Simulation summary

With r²SCAN with HSE06 band edges, we obtain for a Te monovacancy (VTe) in MoO6Te (space group No. 148) (remark: further charges may be stable) a ZPL (h⁺ capture at q = -1) of 1.52 eV, a reorganisation energy λ for hole capture by a centre of charge -1 of 0.67 eV, a vertical emission energy for radiative hole capture by the -1 state of 0.85 eV and a spectral width of the emission at T = 300 K (h⁺ capture, initial q = -1) of 0.55 eV.
With r²SCAN, we obtain for a neutral Ga monovacancy (VGa) in Fe6Ga5 (space group No. 12) (Wyckoff position 4i (0.12, 0, 0.47), Ga-rich limit) a defect formation energy (no ionic relaxation) of 1.75 eV and a change in net magnetisation of 0.9 μ_B.
Calculations on a Ti interstitial defect (Ti_i) in diamond-cubic germanium (space group No. 227) with r²SCAN with HSE06 band edges (remark: further charges may be stable) yield an unpaired electron count at charge +2 of 2 and an unpaired electron count at charge +1 of 3.
With r²SCAN, we obtain for the As8Au3Nd10O10(101) surface (space group No. 87) (terminated by Nd over As) an electron work function of 3.73 eV.
With HSE06, we obtain for Al on Zn's site in SrZn2Sb2 (space group P-3m1) a transition level ε(+1/0) measured from the VBM of 0.38 eV and a transition level ε(+1/0) measured down from the CBM of 0.00 eV.
With r²SCAN, we obtain for a neutral La vacancy in La2Sn2O7 (space group Fd-3m) (La-rich) a defect formation energy (no ionic relaxation) of 15.72 eV and a change in net magnetisation of 1 μ_B.
Calculations on Mg vacancy in MgPSeS2 (space group C2/m) with r²SCAN+rVV10 with HSE06 band edges (remark: further charges may be stable) yield an unpaired electron count at charge +2 of 0.00, an unpaired electron count at charge +1 of 1, an unpaired electron count at charge 0 of 0.00, an unpaired electron count at charge -1 of 1 and an unpaired electron count at charge -2 of 0.00.
With r²SCAN+rVV10, we obtain for NaPbYO3 (space group P21/m) an interlayer binding energy without relaxation of the isolated layer of 64.1 meV/Å², an interlayer d-spacing of the bulk of 8.52 Å and a shortest interatomic distance between layers of 2.82 Å.